Calculated properties

LiTl2O2F3 in P-3m1 by HSE06 → theoretical direct band gap 1.66 eV
InKS4Sc2 in P2/m, #10 by HSE06 → theoretical direct band gap 1.62 eV
Br6K2Ti in P21/c, #14 by HSE06 → theoretical direct band gap 2.75 eV
AsLuO4 in I41/a, #88 by HSE06 → theoretical direct band gap 5.93 eV, calculated density 7.72 g/cm3, energy above the lowest-energy combination of other phases 20 meV atom⁻¹